{"compound": "PtCo2Cu3", "space_group": "P-6m2, hexagonal", "method": "hybrid DFT (HSE06)", "average DOS within approximately ±0.2 eV of the Fermi level [states/eV per atom]": 0.318, "DOS spin polarization near EF [%]": -20.57, "largest local spin magnetic moment μ_spin [Bohr magnetons]": 2.163}
{"compound": "Nb3TaMo4", "space_group": "P4/mmm", "method": "r2SCAN+rVV10", "average DOS within approximately ±0.2 eV of the Fermi level [states/eV per atom]": 0.564}
{"compound": "GeVTe3", "space_group": "R-3", "method": "DFT (LDA)", "average DOS within approximately ±0.2 eV of the Fermi level [states/eV per atom]": 0.841, "DOS spin polarization near EF [%]": 95.28, "largest local spin magnetic moment μ_spin [Bohr magnetons]": 2.423}
{"compound": "Co4HfZrSi4", "space_group": "Cmmm", "method": "r2SCAN+rVV10", "average DOS within approximately ±0.2 eV of the Fermi level [states/eV per atom]": 0.435}
{"compound": "Ti3WCN", "space_group": "Imm2, orthorhombic", "method": "rev-vdW-DF2", "average DOS within approximately ±0.2 eV of the Fermi level [states/eV per atom]": 0.449}
{"compound": "Cs2ZnF5", "space_group": "P4/mmm, tetragonal", "system": "(001) biaxial strain, ε∥ = +2%, ε⊥ = 0", "method": "DFT (LDA)", "remark": "doubtful: the average over energy may be far from the value at the Fermi level itself, and can even change the other way", "average DOS within approximately ±0.2 eV of the Fermi level [states/eV per atom]": 0.888}
{"compound": "Nb3Mo4", "space_group": "R3m, rhombohedral", "method": "DFT (LDA)", "average DOS within approximately ±0.2 eV of the Fermi level [states/eV per atom]": 0.556}
{"compound": "In2CuAu", "space_group": "Amm2, orthorhombic", "method": "rev-vdW-DF2", "average DOS within approximately ±0.2 eV of the Fermi level [states/eV per atom]": 0.325}